Bi2CoFeO6 in Cm | r2SCAN+U | calculated density 7.84 g/cm³ | ΔE vs. competing phases 33 meV per atom
lanthanum oxyiodide in P4/nmm | r2SCAN+D3 | calculated density 5.91 g/cm³ | ΔE vs. competing phases -236 meV per atom
Ca2Ir2Si in C2/c | r2SCAN | calculated density 8.11 g/cm³ | ΔE vs. competing phases -70 meV per atom | cohesion energy 5.42 eV/atom | total DOS at the Fermi energy 0.23 per eV per atom
BeMg3Si2Y3 in P-62m | r2SCAN | calculated density 3.54 g/cm³ | cohesion energy 3.87 eV/atom | total DOS at the Fermi energy 0.40 per eV per atom
NaLiS in P-43m | r2SCAN+rVV10 | calculated density 1.81 g/cm³ | ΔE vs. competing phases 60 meV per atom | cohesion energy 3.29 eV/atom
Be18Al2SiC11 in P3m1 | r2SCAN | calculated density 2.59 g/cm³ | ΔE vs. competing phases 18 meV per atom | cohesion energy 5.39 eV/atom
BaTeS2 in P-421m | PBE | calculated density 4.96 g/cm³ | ΔE vs. competing phases 24 meV per atom | cohesion energy 3.68 eV/atom
chalcopyrite copper indium diselenide | r2SCAN | calculated density 5.68 g/cm³ | ΔE vs. competing phases -45 meV per atom | cohesion energy 3.40 eV/atom [experiment: density 5.75 g/cm³, cohesive energy 3.239 eV per atom (mass spectrometry)]
Cu3Sb in Fm-3m | r2SCAN+rVV10 | calculated density 8.96 g/cm³ | ΔE vs. competing phases 203 meV per atom | cohesion energy 3.58 eV/atom | total DOS at the Fermi energy 0.26 per eV per atom
Co3Cr3Se8 in R-3m | r2SCAN | calculated density 5.78 g/cm³ | ΔE vs. competing phases 26 meV per atom | cohesion energy 3.80 eV/atom
B3CNb2Ta2 in Cmcm | PBE | calculated density 10.73 g/cm³ | ΔE vs. competing phases 19 meV per atom | cohesion energy 7.85 eV/atom | total DOS at the Fermi energy 0.36 per eV per atom
LiRuSi in P4/nmm | r2SCAN | calculated density 4.44 g/cm³ | cohesion energy 4.58 eV/atom | total DOS at the Fermi energy 0.39 per eV per atom
RbGe3AsS5 in P1 | r2SCAN+rVV10 | calculated density 3.55 g/cm³ | ΔE vs. competing phases 27 meV per atom | cohesion energy 3.70 eV/atom
BC3 in R-3m | r2SCAN+rVV10 | calculated density 1.93 g/cm³ | ΔE vs. competing phases 236 meV per atom | cohesion energy 7.16 eV/atom
cinnabar (HgS) in P3121 | r2SCAN+D4 | calculated density 7.92 g/cm³ | ΔE vs. competing phases -152 meV per atom [experiment: density 8.1 g/cm³ (trigonal, red, 293 K)]
InLu2Ni2 in Cmmm | r2SCAN | calculated density 10.16 g/cm³ | ΔE vs. competing phases -28 meV per atom | cohesion energy 4.63 eV/atom | total DOS at the Fermi energy 0.48 per eV per atom